Computed values

When the unimolecular decomposition Ge(SiCl3)Cl3⁻ → SiCl3 + GeCl3⁻ in vacuum is calculated with ωB97M-V//ωB97X-D3(BJ) (remark: not checked against measurements), the reaction energy for dissociation at 0 K is 0.91 eV.

When the reaction Ni(iPr-dad)2* → Ni(iPr-dad)* + iPr-dad* on Al/Ni-terminated NiAl(110) (iPr-dad: 1,4-diisopropyl-1,4-diazabutadiene) is calculated with RPBE//rev-vdW-DF2 (remark: DFT didn't follow the whole path), the E_TS relative to the gas-phase reactant is 1.69 eV.

When zinc blende Al0.67Sc0.33N doped with Si on 12.5% of cation sites, charge-compensated by cation vacancies on 4.17% of cation sites (0 GPa, Al24Sc16Si6N48 quasirandom supercell, single configuration) is calculated with GGA-PBEsol (remark: not checked against measurements), the a is 4.515 Å.

When an O vacancy occupied by two H in amorphous Ga-Zn oxide with Ga:Zn = 1:1 (mean of the values at the individual sites) is calculated with HISS + transition-state theory with r2SCAN prefactors (remark: a learned potential made the glass; not checked against measurements), the log10 of the per-second rate, lowest barrier, for 2 M–H → M–H + hydroxyl at charge 0 and 100 °C is -9.2, the log10 of the per-second rate, lowest barrier, for 2 M–H → M–H + hydroxyl at charge 0 and 250 °C is -2.9 and the log10 of the per-second rate, lowest barrier, for 2 M–H → M–H + hydroxyl at charge 0 and 400 °C is 0.7.

When a C atom (in C8H11O2Si; bonded to H and 2 C; one of 5 alike) of reacted SiPh(OMe)3 (split into C8H11O2Si (on O) and CH3O (on Si)) on dehydrated a-SiO2 surface carrying free OH groups (1.4 per nm²) alongside strained, exposed Si atoms (at a coverage of 0.69/nm²) is calculated with r2SCAN+rVV10 (remark: one small patch, and a learned potential made the glass; the surface is metastable, as it has a lower form; other products may be lower), the interatomic distance between bonded C and H atoms is 1.08 Å, the C–C bond length is 1.39 Å and the Δz above the uppermost heavy atom of the adsorbate-free surface is 0.9 Å.

When a 2-atom Al cluster on Ru(0001), with a full layer of H in fcc hollows is calculated with r2SCAN+rVV10 (remark: this method missed its lab check; reactions weren't searched for, so a lower one may exist), the energy of a surface-bond-breaking form relative to the ground-state intact form is -0.24 eV.

When adsorbed C2H5 on the aluminum-terminated (001) surface of θ-phase CuAl2 precovered by 10.9 nitrogen atoms per square nanometer (lateral cell area: 1.46 nm²) is calculated with rev-vdW-DF2 (remark: the surface itself rearranges; may include a further rebuilding of the surface), the shortest C–Al bond length between adsorbate and surface is 2.00 Å, the maximum C-H bond length within the adsorbate is 1.11 Å and the C–C bond length in the adsorbate is 1.54 Å.

When the gas-phase dissociation SiBr(OMe) → SiBr + OCH3 is calculated with r2SCAN-D4//ωB97X-D3(BJ) (remark: not checked against measurements), the bond strength (BDE, 0 K) is 4.50 eV.

We ran ωB97M-V/C-PCM//B3LYP-D4 on the aqueous Ge–H oxidation reaction between CH3C(O)OOH and the Ge(GeH3)2F-H cluster model of Ge (with 3 extra explicit solvent waters and 1 molar etchant, an alternative (concerted oxidation) to the lowest-lying pathway found) (remark: this method missed its lab check; probably too high, as this functional overestimates saddles with a long O-O bond; ωB97M-V's barriers for Ge and SiGe are far above those from measured etch rates) and found that its Δ‡G at 25 °C (greatest increase from the reactants or any preceding local minimum) is 144.6 kJ mol⁻¹.

We ran HSE06 on r2SCAN geometries on a Zn atom (bonded to 4 O at 1.94 to 2.06 Å) in a-InGaZnO (In:Ga:Zn = 3:1:2) (pristine structure from quench run 3) (remark: such values missed their lab check; a learned potential made the glass) and found that its electric quadrupole interaction constant C_Q(⁶⁷Zn) is 33.2 MHz.

When gaseous Zn(dmae)2 (name: bis(2-dimethylaminoethoxo)zinc) is calculated with ωB97M-V//ωB97X-D3(BJ) (remark: the ion is at best metastable), the Zn 4s weight in the excess-electron MO of the relaxed anion is 45 %, the O 2p weight in the excess-electron MO of the relaxed anion is 7 %, the N 2p weight in the excess-electron MO of the relaxed anion is 5 %, the fraction of the excess-electron orbital not spanned by the occupied free-atom shells at the anion equilibrium geometry is 33 % and the rms radius of the anion orbital holding the extra electron after geometry relaxation is 2.3 Å.

We ran RPBE//rev-vdW-DF2 on the reaction Pt(PF3)4* → Pt(PF3)3* + PF3* on Si-terminated PtSi(011) (axes b < a < c) (remark: DFT didn't follow the whole path) and found that its E_TS relative to the gas-phase reactant is 1.40 eV.

When the reaction AsH3(g) + Cl* → AsH2* + HCl(g) (exchange with a surface group; the two bonds swap partners) at a surface Ge atom next to Si on Cl/Si(001)-(2×1) surface (lateral cell size 2.36 nm²) is calculated with r2SCAN+rVV10 (remark: its k-points omit Γ, so the gap may be too wide), the vacuum-referenced highest occupied level of the unreacted slab is -6.40 eV, the lowest unoccupied orbital energy of the unreacted slab on the vacuum scale is -4.56 eV, the highest occupied level of the slab relative to the vacuum level after the reaction and removal of any gaseous product is -6.25 eV and the position of the reacted slab's lowest empty electronic state relative to E_vac after release of any product gas is -4.41 eV.

When the gas-phase reaction CuO → Cu + O is calculated with a collision-limit estimate on PBE0-D3(BJ) with Lindemann falloff (remark: not checked against measurements), the log10 of the upper-bound first-order rate constant (s⁻¹) at 300 °C under 100 Pa of N2 is -17.4.

When an In atom (bonded to 6 O; 2.79 Å from the defect) at interstitial H (charge +1; as a hydroxyl; nearest metals In at 2.6 Å, In at 2.7 Å, In at 2.8 Å, Ga at 2.9 Å and In at 3.5 Å) in amorphous ternary oxide containing indium and gallium in a mole ratio of 3 to 1 is calculated with HSE06 on r2SCAN geometries (remark: such values missed their lab check, which had only other elements; a learned potential made the glass), the ¹¹⁵In C_Q is -190 MHz.

We ran transition-state theory on PBE0-D3(BJ) with Lindemann falloff on the gas-phase reaction AlH2(MeCp) → AlH3 + cyclo[C(CH2)CHCHCHCH] (remark: the same calculation in ωB97M-V missed its lab check on main-group rates; the saddle lies below the separated products; a bond opens before this saddle, over an unknown barrier) and found that its log10 of the upper-bound first-order rate constant (s⁻¹) at 300 °C under 100 Pa of N2 is -4.5.

When aniline adsorbed on amorphous WO3 with 4.1 OH per nm² (a model of tungsten's native oxide) (1.46 nm² cell, gas at 10 Pa) is calculated with transition-state theory on HSE06-D3(BJ)//r2SCAN+rVV10 (remark: not checked against measurements; one patch of a glass that a learned potential made), the log10 of the equilibrium fractional coverage by the intact molecule at 250 °C, ignoring reactions is -3.6.

We ran LAK on 413 MAX phase AlTi4N3 (structure optimized with r2SCAN) and found that its ρ₀λ product along a (constant mean free path approximation) is 51.9 ×10⁻¹⁶ Ω m², its ρ₀λ product along c (constant mean free path approximation) is 47.2 ×10⁻¹⁶ Ω m² and its resistivity scaling figure of merit ρλ (constant-λ approximation, from orientation-averaged σ) is 50.2 ×10⁻¹⁶ Ω m².

When the gas-phase dissociation TeMe(SiH3)⁺ → Te(SiH3) + CH3⁺ is calculated with ωB97M-V//ωB97X-D3(BJ) (remark: not checked against measurements), the reaction energy for dissociation at 0 K is 3.92 eV.

We ran HSE06 on the N_O defect in a-In-Zn-O (In/Zn = 1/2) (site: O, original bond lengths: O–Zn 1.95 and 2.03 Å, O–In 2.12 and 2.51 Å) (remark: a learned potential made the glass; not checked against measurements, and a related check on crystals missed; one site in one model; includes a lasting rearrangement of the glass) and found that its (+/−) transition level above the valence band is 1.75 eV.

When an I-for-Ge substitution (IGe) in ordered Ge0.25Si0.75 (space group P-4m2) (alloy with an ordered atomic arrangement) is calculated with DD-RSH-CAM (remark: a charge may not be stable; this method missed its lab check), the highest stable charge state is 2 e.

When a Ga atom (neighbours O at 1.80, 1.83, 1.85 and 1.86 Å; nearest metal In at 2.98 Å; 4.4 Å from the defect) at an O vacancy (charge +1; the missing O was bonded to 2 Ga and 1 Zn; nearest metals Ga at 1.8 Å, Zn at 2.1 Å, Ga at 2.7 Å, Zn at 3.1 Å and Zn at 3.6 Å) in low-density amorphous InGaZnO4 (5.24 g/cm³) is calculated with HSE06 on r2SCAN geometries (remark: a learned potential made the glass; this form is never the stable one in HSE06), the N_s↑ − N_s↓ in the atom's PAW sphere is 0.003 electrons, the p-electron spin moment of the atom within its PAW sphere is 0.003 electrons and the on-site d spin population (PAW sphere) is 0.001 electrons.

We ran r2SCAN+rVV10 on single yttrium adatom on suspended monolayer PtS2 (1T polytype) without defects (saddle-point geometry for through-sheet diffusion) and found that its distance of the atom from the monolayer mid-plane is 1.29 Å, its electrons lost by Y according to Bader charge analysis is 1.94 e, its local magnetic moment on the Y atom from Hirshfeld partitioning is 0.02 μ_B, its net spin moment is 1 μ_B, its minimum Y–S distance is 2.64 Å and its minimum Y–Pt distance is 2.65 Å.

When the unimolecular gas-phase decomposition of Ge(NCO)4 to Ge(NCO)3 + NCO is calculated with B2GP-PLYP-D3(BJ)//ωB97X-D3(BJ) (remark: not checked against measurements), the bond strength (BDE, 0 K) is 4.26 eV.